{"formula": "SnGe₃", "sg": "P4̄m2", "case": "+2% biaxial strain in the (110) plane", "xc": "PBE", "N(E) within ~0.2 eV of EF [states/eV per atom]": 0.077, "elastic strain energy [meV/atom]": 6.206, "average in-plane normal stress (+ tensile, − compressive) [GPa]": 1.663}
{"formula": "Ti3Si3N8", "sg": "P-6", "case": "on the lattice of Ge3Si3N8", "xc": "HSE03", "calculated bandgap [eV]": 2.97}
{"formula": "ZrBaO₂", "sg": "R3m", "case": "-3% uniaxial strain along [0001]", "xc": "PBE", "lattice parameter a [Å]": 3.762, "unit-cell parameter c [Å]": 20.12, "volumetric mass density [g/cm^3]": 5.264, "mean distance to the closest neighbouring atom [Å]": 2.178, "shortest Ba–X distance (X in the first shell) [Å]": 2.626, "distance from Ba to its farthest first-shell neighbor [Å]": 2.626}
{"formula": "CsLiTa2O6", "sg": "P4/mmm", "xc": "LDA", "calculated bandgap [eV]": 1.89}
{"formula": "NaTlO", "sg": "P63mc", "case": "-0.5% biaxial strain in the (0001) plane", "xc": "PBE0@PBE", "calculated bandgap [eV]": 2.41}
{"formula": "GeSi9", "sg": "I-4m2", "case": "-1.6% uniaxial strain along [100]", "xc": "PBE", "hole effective mass (harmonic mean over directions) [m_0]": 0.209}
{"formula": "Cs2SiF6", "sg": "Fm-3m", "experiment": "formation enthalpy -2801 kJ/mol, or -3.226 eV/atom (298 K)", "xc": "PBE+D3(BJ)", "formation energy from the elements [eV per atom]": -3.21}
{"formula": "Na₃SI", "sg": "Pm3̄m", "case": "started as R32", "xc": "PW91", "formation energy from the elements [eV per atom]": -1.19}
{"formula": "HfPbBa₂O₆", "sg": "P4/mmm", "xc": "PBE", "mean atomic volume [Å³ per atom]": 15.5}
{"formula": "NbDyS₄", "sg": "I4̄m2", "case": "at 3 GPa", "xc": "PBEsol", "ΔV/V0 [%]": -6.390}
{"formula": "TaAsCl", "case": "2D form, +3.2% uniaxial strain along a shortest lattice vector, other dimensions held", "xc": "AM05", "remark": "doubtful", "E_vac − EF [eV]": 5.14}
{"formula": "Sn₃CO₈", "sg": "C2", "xc": "SevenNet-0+D3(BJ) (machine-learned potential)", "remark": "without LO-TO splitting", "ω_max(Γ) [cm⁻¹]": 1123}